DFT results

PBEsol run on YCa₅Ge₃(010) slab in Imm2, orthorhombic finished: surface energy σ = 0.76 J/m^2
r2SCAN run on Ti4GeSi3 in P21/m, (014) surface finished: surface energy σ = 1.47 J/m^2
r2SCAN run on Al₄La₄BaLi₁₀SiO₂₀(001) slab in I4̄2m, tetragonal finished: surface energy σ = 0.93 J/m^2
r2SCAN run on PtZn₈Cd₁₅Mg₈O₃₂(110) slab in C2/m, monoclinic finished: surface energy σ = 0.79 J/m^2
r2SCAN run on corundum-type Mg4Ta2O9 in P-3c1, (10-12) surface finished: surface energy σ = 1.27 J/m^2
r2SCAN run on Re₃W₃V₂Zr₄(101̄1) slab in R3̄m, rhombohedral finished: surface energy σ = 3.05 J/m^2
r2SCAN run on SrMgPI in P3m1, (01-13) surface finished: surface energy σ = 0.36 J/m^2
r2SCAN+rVV10 run on zinc-blende HgTe(210) slab finished: surface energy σ = 0.35 J/m^2
r2SCAN+rVV10 run on GdPb₁₁SbTe₁₇(11̄0) slab in P1, triclinic finished: surface energy σ = 0.39 J/m^2
PBEsol run on In₅Rh₃Te₂(110) slab in I4̄3m, cubic finished: surface energy σ = 0.85 J/m^2
r2SCAN run on NiGeSe(100) slab in Pca2₁, orthorhombic, NM calculation finished: surface energy σ = 0.79 J/m^2
r2SCAN run on Ir₂Ag₂O₇(110) slab in Fd3̄m, cubic finished: surface energy σ = 1.34 J/m^2
r2SCAN run on TaRe24Al4 in I-43m, (110) surface finished: surface energy σ = 3.11 J/m^2
r2SCAN run on TiGe2Si9N16 in Pm, (10-1) surface finished: surface energy σ = 1.96 J/m^2
r2SCAN+rVV10 run on CaMgCu2P2 in P-3m1, (10-12) surface finished: surface energy σ = 1.07 J/m^2
r2SCAN run on Sn₂Ni₂Li(101̄0) slab in P3̄m1, trigonal, NM calculation finished: surface energy σ = 0.94 J/m^2
r2SCAN+rVV10 run on Ni₃Ce₄N₇(110) slab in Immm, orthorhombic, NM calculation finished: surface energy σ = 1.63 J/m^2
r2SCAN+rVV10 run on rhombohedral NbKO₃(123̄2) slab finished: surface energy σ = 1.19 J/m^2
r2SCAN+rVV10 run on MgAg₂GeS₄(112) slab in I4̄, tetragonal finished: surface energy σ = 0.72 J/m^2
r2SCAN run on Al₃CuTi₅(0001) slab in P6₃/mcm, hexagonal finished: surface energy σ = 2.00 J/m^2
r2SCAN run on RhAcSi₃(106̄) slab in C2/m, monoclinic finished: surface energy σ = 1.14 J/m^2
r2SCAN run on Li2ZnF4 in Fd-3m, (210) surface finished: surface energy σ = 0.67 J/m^2
r2SCAN run on Cu₂Te₃(010) slab in Pmma, orthorhombic finished: surface energy σ = 0.21 J/m^2
r2SCAN run on Zr₃₀BeIn₄CBi₁₈(101̄2) slab in P3̄1m, trigonal finished: surface energy σ = 1.09 J/m^2
r2SCAN run on anti-rutile Ti₂N(101) slab finished: surface energy σ = 2.75 J/m^2
r2SCAN run on CuLaSb₂(201) slab in P4/nmm, tetragonal (remark: perhaps lowered by a distortion) finished: surface energy σ = 0.83 J/m^2
r2SCAN run on TiGe₂O₆(310) slab in Pbcn, orthorhombic finished: surface energy σ = 1.25 J/m^2
r2SCAN run on CsCl-type CoTi(110) slab finished: surface energy σ = 2.30 J/m^2
r2SCAN run on Al₃Th(303̄1) slab in P6₃/mmc, hexagonal finished: surface energy σ = 1.30 J/m^2
r2SCAN+rVV10 run on GeSe₂O₆(111) slab in Pa3̄, cubic finished: surface energy σ = 0.91 J/m^2
r2SCAN run on Pd₈Os₈Ti₃Hf₉(001) slab in C2/m, monoclinic finished: surface energy σ = 1.77 J/m^2
r2SCAN run on Hf₂Sc₃B₄N₃(101̄3) slab in P3m1, trigonal finished: surface energy σ = 2.31 J/m^2